Simulation summary

Formula, Space group, Case, Theory, Result
Tl2Cu2ZrS4, C2/m, temperature: 300, r2SCAN meta-GGA, "max. principal κ_L (300 K, BTE, r2SCAN) 1.41 W m-1 K-1; lattice thermal conductivity along the least conductive direction at 300 K (BTE, r2SCAN) 0.44 W m-1 K-1; r2SCAN Boltzmann-transport lattice thermal conductivity anisotropy (highest/lowest direction) at 300 K 3.19; isotope-pure κ_ph at T = 300 K, averaged over directions (BTE, r2SCAN) 0.88 W m-1 K-1; mean fractional phonon linewidth ⟨Γ/ω⟩ at T = 300 K from r²SCAN 5.6 %; off-diagonal share of κ_lat at 300 K with the r2SCAN meta-GGA 21 %"
hexagonal delafossite CuScO2, -, temperature: 300, r2SCAN meta-GGA, "max. principal κ_L (300 K, BTE, r2SCAN) 28.64 W m-1 K-1; isotope-pure κ_ph at T = 300 K, averaged over directions (BTE, r2SCAN) 23.61 W m-1 K-1; four-phonon contribution to the total scattering rate of heat-carrying phonons at 300 K (BTE, r2SCAN) 14 %; cutoff MFP giving half of the total lattice thermal conductivity at 300 K by the BTE with the r2SCAN meta-GGA 107.1 nm"
RhBO3, R-3c, "temperature: 300, grain: 20", r2SCAN meta-GGA, "max. principal κ_L (300 K, BTE, r2SCAN) 65.60 W m-1 K-1; isotope-pure κ_ph at T = 300 K, averaged over directions (BTE, r2SCAN) 63.45 W m-1 K-1; four-phonon contribution to the total scattering rate of heat-carrying phonons at 300 K (BTE, r2SCAN) 3 %; cutoff MFP giving half of the total lattice thermal conductivity at 300 K by the BTE with the r2SCAN meta-GGA 153.4 nm"
half-Heusler TiIrSb, -, temperature: 300, r2SCAN meta-GGA, "max. principal κ_L (300 K, BTE, r2SCAN) 22.64 W m-1 K-1; lattice thermal conductivity along the least conductive direction at 300 K (BTE, r2SCAN) 22.64 W m-1 K-1; r2SCAN Boltzmann-transport lattice thermal conductivity anisotropy (highest/lowest direction) at 300 K 1.00; isotope-pure κ_ph at T = 300 K, averaged over directions (BTE, r2SCAN) 22.99 W m-1 K-1; average phonon broadening relative to mode frequency at 300 K from the BTE with the r2SCAN functional 0.4 %; proportion of κ_L due to wave-like phonon tunnelling at 300 K (Boltzmann equation, r2SCAN) 0.0 %"
Tb4MgO4Cl6, P-3m1, temperature: 300, r2SCAN+rVV10, "max. principal κ_L (300 K, BTE, r2SCAN) 15.02 W m-1 K-1; isotope-pure κ_ph at T = 300 K, averaged over directions (BTE, r2SCAN) 10.36 W m-1 K-1; four-phonon contribution to the total scattering rate of heat-carrying phonons at 300 K (BTE, r2SCAN) 5 %; cutoff MFP giving half of the total lattice thermal conductivity at 300 K by the BTE with the r2SCAN meta-GGA 39.4 nm"
Be3Pt2Se5, I-4m2, temperature: 300, r2SCAN meta-GGA, "max. principal κ_L (300 K, BTE, r2SCAN) 37.50 W m-1 K-1; lowest directional κ_L at 300 K (r2SCAN) 10.65 W m-1 K-1; κ_L,max/κ_L,min (r2SCAN, 300 K) 3.5; isotope-pure κ_ph at T = 300 K, averaged over directions (BTE, r2SCAN) 32.78 W m-1 K-1; mean fractional phonon linewidth ⟨Γ/ω⟩ at T = 300 K from r²SCAN 0.3 %; proportion of κ_L due to wave-like phonon tunnelling at 300 K (Boltzmann equation, r2SCAN) 0.0 %"
BaGe2P2, P4_2mc, -, r2SCAN meta-GGA, "max. principal κ_L (300 K, BTE, r2SCAN) 2.21 W m-1 K-1; cutoff MFP giving half of the total lattice thermal conductivity at 300 K by the BTE with the r2SCAN meta-GGA 67.2 nm; isotope-pure κ_ph at T = 300 K, averaged over directions (BTE, r2SCAN) 2.23 W m-1 K-1; four-phonon contribution to the total scattering rate of heat-carrying phonons at 300 K (BTE, r2SCAN) 9 %"
AgMgAuO4, Imma, temperature: 300, r2SCAN meta-GGA, "max. principal κ_L (300 K, BTE, r2SCAN) 28.43 W m-1 K-1; lowest directional κ_L at 300 K (r2SCAN) 2.57 W m-1 K-1; κ_L,max/κ_L,min (r2SCAN, 300 K) 11.1; isotope-pure κ_ph at T = 300 K, averaged over directions (BTE, r2SCAN) 16.95 W m-1 K-1; mean fractional phonon linewidth ⟨Γ/ω⟩ at T = 300 K from r²SCAN 1.5 %; proportion of κ_L due to wave-like phonon tunnelling at 300 K (Boltzmann equation, r2SCAN) 2 %"